DFT results

According to r2SCAN, Sc3GeN (Cmcm) (remark: metallic, and in good metals electrons carry most of the heat) has an electronic thermal conductivity by Wiedemann Franz at 300 K of 17 W/(m K), a bulk over shear modulus of 1.41, a longitudinal sound speed of 7.12 km/s, a transverse sound speed of 4.30 km/s, a mean sound speed of 4.75 km/s, a Debye temperature of 553 K and a minimum lattice thermal conductivity of 1.3 W/(m K).

At the r2SCAN+U level, KBaMoF6 (P-31c, no. 163) shows an energy of formation of -3.31 eV/atom.

At the r2SCAN level, CaPt2GaSn (P4/nmm, no. 129) shows a mean Bader charge (Ca) of 1.46 e, a mean Bader charge (Pt) of -1.23 e, a mean Bader charge (Ga) of 0.50 e and a mean Bader charge (Sn) of 0.51 e.

At the r2SCAN level, Mg3Zr2In3 (Pmmm, no. 47) shows a volume of 21.4 Å³/atom.

At the r2SCAN level, SrZn2Sn2 (I4/mmm, no. 139) shows a nearest neighbours (Zn–Zn) of 2.42 Å, a nearest neighbours (Zn–Sn) of 2.83 Å and a nearest neighbours (Sr–Zn) of 3.47 Å.

At the r2SCAN level, Hf2FeNi9 (P4/mmm, no. 123) shows an elastic constant (C11) of 297 GPa, an elastic constant (C12) of 153 GPa, an elastic constant (C13) of 156 GPa, an elastic constant (C33) of 292 GPa, an elastic constant (C44) of 126 GPa and an elastic constant (C66) of 122 GPa.

At the r2SCAN level, Zr2Ti4Zn3N3 (C2/c) shows a mean Bader basin volume (Zr) of 15.3 Å³, a mean Bader basin volume (Ti) of 9.8 Å³, a mean Bader basin volume (Zn) of 19.3 Å³ and a mean Bader basin volume (N) of 11.5 Å³.

At the HSE06 level, Y3UO7 (Cmcm) shows a sizes of the largest moments within atomic spheres (U) of 0.85 μB.

According to r2SCAN+rVV10 shifted to the HSE06 gap, Rb5AgO2(CO3) (Pmm2, no. 25) has a refractive index at 589 nm (along a) of 1.63, a refractive index at 589 nm (along b) of 1.77 and a refractive index at 589 nm (along c) of 1.68.

At the r2SCAN level, BaMgPdSn2 (P4/nmm, no. 129) shows a states at the Fermi level per eV per atom of its element (Ba 5d) of 0.37, a states at the Fermi level per eV per atom of its element (Pd 4d) of 0.27, a states at the Fermi level per eV per atom of its element (Sn 5s) of 0.062 and a states at the Fermi level per eV per atom of its element (Sn 5p) of 0.59.

According to r2SCAN, Y8P3OSe4 (R-3m, no. 166) has a field gradient Vzz (P) of -0.72 ×10²¹ V/m², a field gradient's asymmetry (P) of 0.88, a field gradient Vzz (O) of 0.60 ×10²¹ V/m², a field gradient's asymmetry (O) of 0.00, a quadrupole coupling size (O) of 0.371 MHz and a highest NQR line (O) of 0.111 MHz.

According to r2SCAN, AlPO4 (C2) has a bulk modulus of 11 GPa. Experimentally, AlPO4 (berlinite, P3121) has a bulk modulus of 29.3 GPa (298 K, adiabatic, constant electric field).